| crystal | space group | system | theory | remark | result |
|---|---|---|---|---|---|
| TiTa6Nb2 | P-3m1 | (11-20) surface, 4.6 Å film | HSE | - | work function Φ 4.64 eV |
| Mg₂InBi (001) surface | Pmmn, #59 | 10.5 Å film | HSE | doubtful: it includes the strain energy of another functional's geometry | surface formation energy 0.30 J/m² |
| HfNb₃V₂N₆ | P3m1, #156 | Zr substitutional on Hf (Zr_Hf), 1 in 4 | r²SCAN | - | density of states within about 0.4 eV of the Fermi energy 0.311 states/eV per atom |
| SrHfO₃ | Cmcm, #63 | Er substitutional on Sr (ErSr) (8-fold site), 25% Er | GGA-PBEsol | doubtful | total spin magnetic moment of the cell 2.197 μB; maximum site-projected spin moment 2.249 μB |
| Fe₃Pt₅Co₂ | P2/m, #10 | - | GGA-PBEsol | - | V/N 13.2 A^3/atom |
| RhCo2Ni | I4/mmm | - | LDA | - | net magnetization 1.22 Bohr magnetons per atom |
| YMn₂B₂ (100) surface | I4/mmm, #139 | 3.4 Å film | HSE | - | density of states within about 0.2 eV of the Fermi energy 0.400 states/eV per atom; spin polarisation near the Fermi level 27.53 %; maximum site-projected spin moment 3.731 μB |
| Ni₄Cu₃Zn (100) surface | I4/mmm, #139 | 9.9 Å film | r²SCAN | doubtful | density of states within about 0.2 eV of the Fermi energy 1.345 states/eV per atom |
| Zr₂TaSnSe₈ | Pm, #6 | - | rev-vdW-DF2 | - | density of states within about 0.4 eV of the Fermi energy 0.269 states/eV per atom |
| Ca₂Zn₄AlGe₃ | P4̄m2, #115 | Ni substitutional on Zn (NiZn) (site 3 of 3), 1 in 16 | HSE | - | density of states within about 0.4 eV of the Fermi energy 0.169 states/eV per atom |
| Nb₂MoReS₈ | Imm2, #44 | Bi substitutional on S (BiS) (site 3 of 4), 1 in 16 | r2SCAN+D3(BJ) | - | unit-cell parameter a 3.263 Å; b lattice parameter 25.23 Å; unit-cell parameter c 5.565 Å; average bond length at the dopant site (3 nearest neighbors) 2.994 Å; ΔV/V (per-atom volumes) 3.615 % |
| H2MgHgO2F2 | Pm | - | DD-r2SCANH | - | calculated VBM–CBM gap 4.57 eV |
| GaAl₂P₂Sb | I4̄m2, #119 | Zn substitutional on Al (ZnAl), 1 in 10 | r²SCAN | doubtful | total spin magnetic moment of the cell 0.481 μB; maximum site-projected spin moment 0.069 μB |
| V₃C | Pnma, #62 | - | GGA-PBEsol | without LO-TO splitting | highest Γ-point phonon frequency 642 cm-1 |
| Cd4Hg2SeSTe4 | C222 | - | r²SCAN | - | crystallographic density D_x 6.276 g/cm^3; average nearest-neighbor distance ⟨d_NN⟩ 2.717 Å; unit-cell parameter a 6.403 Å; b lattice parameter 19.00 Å; unit-cell parameter c 6.403 Å; average bond length from S to its 4 closest atoms 2.598 Å |
| SnGe₃C | Cm, #8 | - | r²SCAN | - | nearest-neighbor distance averaged over Ge atoms 2.227 Å |
| IrCoGa₂ | P4/mmm, #123 | - | GGA-PBEsol | - | V/N 12.6 A^3/atom |
| Ba4SeTe3 | Pmmm | neutral Ba vacancy (site 3 of 3), 32-atom cell | HSE12 | - | calculated largest spacing between adjacent energy levels near the Fermi level 2.218 eV; maximum site-projected spin moment 0.367 μB |
| VSe₂ | P6₃/mmc, #194 | neutral Se-site vacancy (v_Se) (site 2 of 2), 36-atom cell | HISS | - | maximum site-projected spin moment 1.946 μB |
| Pb₄SSe₂Te | P4/mmm, #123 | - | HSE | - | calculated largest spacing between adjacent energy levels near the Fermi level 0.516 eV; calculated energy gap between occupied and unoccupied states 0.516 eV |
| ZnSbI | Cmcm, #63 | neutral I-on-Zn antisite defect (IZn), 30-atom cell, from the pure elements | LDA | doubtful: it includes the strain energy of another functional's geometry | energy of formation 1.26 eV |
| CoSn₄ | I4₁/acd, #142 | - | HSE | doubtful: it includes the strain energy of another functional's geometry | ΔE_f 0.10 eV/atom |
| Hf₂RhZn (110) surface | P4/mmm, #123 | 7.0 Å film | HSE | - | calculated VBM–CBM gap 0.00 eV |
| 1T-NbS₂ | - | Se substitutional on S (SeS), 2.78% Se | optPBE-vdW | - | density of states within about 0.4 eV of the Fermi energy 0.512 states/eV per atom |